{"formula": "Ca2Mg3Y", "sg": "P4/mmm", "case": "Cd substituting for Mg (14-fold site), 1 in 12", "xc": "HSE12", "density of states within about 0.4 eV of the Fermi level [states/eV per atom]": 0.651}
{"formula": "MgRu2Ge2", "sg": "I4/mmm, no. 139", "case": "Ag_Ru, 1 in 10", "xc": "HSE", "density of states within about 0.4 eV of the Fermi level [states/eV per atom]": 0.308}